Computed values

TbPtGe₂ (Immm, No. 71)
functional: r2SCAN meta-GGA
K0: 124 GPa

BaSr₂PdO₅ (Immm, No. 71)
functional: r2SCAN meta-GGA
K0: 111 GPa